Computed values

r²SCAN predicts that Fe_Ga substitutional defect at a 30° Shockley partial with Ga core in cubic GaSb (F-43m, cubic) (Burgers vector 1/6⟨112⟩, line along ⟨110⟩, glide plane (111), core structure: glide set, with its core atoms paired along the line, one defect per 17.3 Å of line) (remark: not checked against measurements) has a thermodynamically stable defect charge state at the core, midgap Fermi level of -1 e, a most stable charge state in the bulk with the Fermi level at mid-gap of -1 e and an ε(0/-1) − E_VBM in the bulk of 0.12 eV.

HSE06 on r²SCAN geometries gives an additional gallium atom in the amorphous Ga2O3 matrix (midgap Fermi level) (remark: not checked against measurements; a learned potential made the glass) a ground-state charge state of 3 e.

r²SCAN+rVV10 on r²SCAN geometries predicts that an excess Y atom dissolved in OSG (SiCOH) with 1 methyl : 3 Si (midgap Fermi level) (remark: not checked against measurements; the glass is a bond-switching model; a higher charge may be more stable) has a ground-state charge state of 1 e.

r²SCAN predicts that an additional magnesium atom in the amorphous HfO2 matrix (midgap Fermi level) (remark: not checked against measurements; a learned potential made the glass) has a ground-state charge state of 2 e.

r²SCAN predicts that an additional nickel atom in the amorphous As2Se3 matrix (midgap Fermi level) (remark: this method missed its lab check; a learned potential made the glass; the guest binds to a flaw of the glass in some cells) has a ground-state charge state of 0.00 e.

r²SCAN+rVV10 on r²SCAN geometries gives an additional silver atom in the amorphous Ta2O5 matrix (midgap Fermi level) (remark: not checked against measurements; a learned potential made the glass) a ground-state charge state of 1 e.

DD-PBE0 on r²SCAN geometries gives an additional rhodium atom in the amorphous MgSiO3 matrix (midgap Fermi level) (remark: not checked against measurements; a learned potential made the glass) a ground-state charge state of 1 e.

HSE06 on r²SCAN geometries gives Sc_Si at the Si core of the Frank partial bounding an intrinsic stacking fault in hexagonal SiC (P6_3mc, hexagonal) (polytype 4H, Burgers vector b = 1/4[0001], line sense ⟨11-20⟩, fault lying in (0001), best core structure located, defects 12.3 Å apart along the core) (remark: not checked against measurements) a thermodynamically stable defect charge state at the core, midgap Fermi level of 0.00 e, a most stable charge state in the bulk with the Fermi level at mid-gap of -1 e, a Fermi level above the bulk VBM at which the defect at the core changes between charge states +1 and 0 of 1.31 eV, a Fermi level above the bulk VBM at which the defect at the core changes between charge states 0 and -1 of 1.86 eV and an ε(0/-1) − E_VBM in the bulk of 0.45 eV.

r²SCAN predicts that an extra Ga atom in hydrogenated amorphous silicon carbonitride (SiCN:H) with 21% H (Fermi level at mid-gap) (remark: not checked against measurements; the glass is a bond-switching model; the guest binds to a flaw of the glass in some cells) has a ground-state charge state of 1 e.

HSE06 on r²SCAN geometries gives an additional molybdenum atom in the amorphous Sc2O3 matrix (midgap Fermi level) (remark: not checked against measurements; a learned potential made the glass) a ground-state charge state of 4 e.

r²SCAN+rVV10 on r²SCAN geometries predicts that an additional cobalt atom in the amorphous Al2SiO5 matrix (midgap Fermi level) (remark: not checked against measurements; a learned potential made the glass) has a ground-state charge state of 2 e.

HSE06 on r²SCAN geometries predicts that zinc on the germanium site at the undissociated screw dislocation in cubic Ge (Fd-3m, cubic) (Burgers vector 1/2⟨110⟩, line along ⟨110⟩, core structure: glide set, reconstructed with a double period, one defect per 16.1 Å of line) (remark: not checked against measurements; an electronic state is unsure) has a lowest-formation-energy charge state in the dislocation core, EF − EV = 48% of Eg of -2 e, a ground-state charge of the defect in bulk material away from the dislocation, Fermi level 48% of the gap above the valence band edge of -2 e, a Fermi level above the bulk VBM at which the defect at the core changes between charge states 0 and -1 of 0.22 eV and a Fermi level above the bulk VBM at which the defect at the core changes between charge states -1 and -2 of 0.30 eV.

r²SCAN+rVV10 on r²SCAN geometries gives an extra Ag atom in borosilicate glass with four B to 15 Si (midgap Fermi level) (remark: not checked against measurements; the glass is a bond-switching model) a ground-state charge state of 1 e.

r²SCAN+rVV10 on r²SCAN geometries gives an additional silver atom in the amorphous TiO2 matrix (midgap Fermi level) (remark: not checked against measurements; a learned potential made the glass) a ground-state charge state of 1 e.

r²SCAN+rVV10 on r²SCAN geometries gives an additional platinum atom in the amorphous Si2N2O matrix (midgap Fermi level) (remark: not checked against measurements; a learned potential made the glass; the guest binds to a flaw of the glass in some cells) a ground-state charge state of 0.00 e.

HSE06 on r²SCAN geometries gives Zr dopant on the Si lattice site at the Shockley partial with 90° between its line and Burgers vector in cubic Si (Fd-3m, cubic) (Burgers vector 1/6⟨112⟩, line along ⟨110⟩, glide plane (111), core structure: glide set, with the double-period reconstruction, one defect per 15.4 Å of line) (remark: not checked against measurements) a thermodynamically stable defect charge state at the core, midgap Fermi level of 0.00 e and a most stable charge state in the bulk with the Fermi level at mid-gap of 0.00 e.